Simulation summary

Within DFT (PBE), CaHBO3 [P21/c] (-1% biaxial strain in the (001) plane) (remark: doubtful) is found to have a hole mass (harmonic mean over directions) of 3.485 m_e. MgNiO2 [P3m1, No. 156] was studied in AM05, where its hole mass (harmonic mean over directions) equals 1.612 m_e and its largest spin moment on one atom equals 1.553 μB. monoclinic lanthanum borate was studied in DFT (PBE), where its hole mass (harmonic mean over directions) equals 1.431 m_e. A freestanding sheet of SnGeSe2 (+2.4% equibiaxial in-plane strain) was studied in PW91, where its hole mass (harmonic mean over directions) equals 0.333 m_e, its energy relative to the unstrained cell equals 7.282 meV/atom and its mean in-plane stress, positive in tension equals 1.007 N/m. Within DFT-LDA, Zr3GeO8 [Pmmm] (remark: doubtful) is found to have a hole mass (harmonic mean over directions) of 0.943 m_e. Within DFT (PBEsol), Ruddlesden-Popper strontium orthostannate [I4/mmm, No. 139] (+2.4% biaxial strain parallel to (100), zero out-of-plane strain) is found to have a hole mass (harmonic mean over directions) of 1.355 m_e and a mean in-plane stress, positive in tension of 6.492 GPa. Within DFT (PBE), KLiH2Te2 [Pm, No. 6] (uniaxial [001] strain of -1.6%) is found to have a hole mass (harmonic mean over directions) of 0.788 m_e, an energy relative to the unstrained cell of 0.418 meV/atom and a uniaxial stress, positive in tension of -0.257 GPa. MgBeZn2S4 [R3m, No. 160] ([1-100] axis strained by +2.4%, remaining dimensions unchanged) was studied in DFT (PBEsol), where its hole mass (harmonic mean over directions) equals 0.511 m_e. K2ZrO3 [Pnma] (+4.5% shear strain between [001] and [010]) was studied in DFT (r2SCAN), where its hole mass (harmonic mean over directions) equals 2.433 m_e, its energy relative to the unstrained cell equals 2.238 meV/atom and its shear stress equals 0.889 GPa. GeSi2N4 [Cc, No. 9] ((001)-plane biaxial strain: -1%) was studied in PBEsol+D3(BJ) (remark: doubtful), where its hole mass (harmonic mean over directions) equals 1.281 m_e. Within PW91, Cu3TaAs2I2 [Cmm2, No. 35] ((010)-plane biaxial strain: +1.5%) is found to have a hole mass (harmonic mean over directions) of 0.507 m_e, an energy relative to the unstrained cell of 2.253 meV/atom and a mean in-plane stress, positive in tension of 0.907 GPa. Within GLLB-SC, Zn2SO [Cm, No. 8] (remark: doubtful) is found to have a hole mass (harmonic mean over directions) of 0.633 m_e. Within DFT (r2SCAN), SnSi5C6 [Cm, No. 8] ((001)-plane biaxial strain: +1.2%) is found to have a hole mass (harmonic mean over directions) of 0.534 m_e. scandium aluminate [R32, No. 155] (uniaxial [0001] strain of +2.4%) was studied in DFT (PBE) (remark: doubtful), where its hole mass (harmonic mean over directions) equals 1.341 m_e. GeHfO3 [Amm2, No. 38] was studied in PW91, where its hole mass (harmonic mean over directions) equals 0.853 m_e. Within RPBE+D3, CsPbF3 [Pm-3m] (on the lattice of CsCaF3) (remark: doubtful) is found to have a hole mass (harmonic mean over directions) of 0.210 m_e. Within DFT (PBEsol), MnN2O6 [Pa-3] is found to have a hole mass (harmonic mean over directions) of 3.583 m_e and a largest spin moment on one atom of 4.488 μB. Within r2SCAN+rVV10, open-framework Si (Si24) [Cmcm] (+3% biaxial strain in the (100) plane) is found to have a hole mass (harmonic mean over directions) of 0.294 m_e, an energy relative to the unstrained cell of 24.45 meV/atom and a mean in-plane stress, positive in tension of 5.739 GPa. In the lab, unstrained Si (Fd-3m) shows a hole mass of 0.49 m_e (300 K). Within LAK, Ge3Si3N8 [P-6, No. 174] (remark: doubtful) is found to have a hole mass (harmonic mean over directions) of 6.022 m_e. Within PBE+D3(BJ), HfCl4 [P2/c] (-0.5% uniaxial strain along [001]) (remark: doubtful) is found to have a hole mass (harmonic mean over directions) of 1.688 m_e. lithium iodide [P6_3/mmc, No. 194] was studied in RPBE+D3 (remark: doubtful), where its hole mass (harmonic mean over directions) equals 1.345 m_e. K4PbCSe [R3m, No. 160] was studied in PBE+D3(BJ) (remark: doubtful), where its hole mass (harmonic mean over directions) equals 3.982 m_e. Within DFT (PBEsol), Li3SnC2 [Imm2] (remark: doubtful: the gap is so narrow that the bands may be inverted) is found to have a hole mass (harmonic mean over directions) of 0.925 m_e. β-TaNO (uniaxial [100] strain of +3%) was studied in DFT (PBE) (remark: doubtful), where its hole mass (harmonic mean over directions) equals 1.163 m_e. Ga3AlP4 [Amm2, No. 38] ((001)-plane biaxial strain: +1%) was studied in PW91, where its hole mass (harmonic mean over directions) equals 0.221 m_e, its energy relative to the unstrained cell equals 1.766 meV/atom and its mean in-plane stress, positive in tension equals 1.304 GPa. AlBN2 [Cm, No. 8] ((001)-plane biaxial strain: +0.5%) was studied in PW91 (remark: doubtful), where its hole mass (harmonic mean over directions) equals 0.976 m_e. MoWS2Se2 [P-6m2] was studied in r2SCAN+rVV10, where its hole mass (harmonic mean over directions) equals 0.711 m_e. NaBaTiBiO6 [F-43m, No. 216] was studied in revPBE (remark: doubtful), where its hole mass (harmonic mean over directions) equals 1.382 m_e. hexagonal YPO4 [P6222] was studied in DFT (PBEsol), where its hole mass (harmonic mean over directions) equals 3.125 m_e. Within PW91, ZnTlGaO4 [R3m, No. 160] (remark: doubtful: the gap is so narrow that the bands may be inverted) is found to have a hole mass (harmonic mean over directions) of 1.957 m_e. β-quartz silica ((10-10)-plane biaxial strain: -1.2%) was studied in DFT (PBEsol) (remark: doubtful), where its hole mass (harmonic mean over directions) equals 2.464 m_e. Within PBEsol+D3(BJ), Sn3S5Se [P3m1] is found to have a hole mass (harmonic mean over directions) of 0.545 m_e.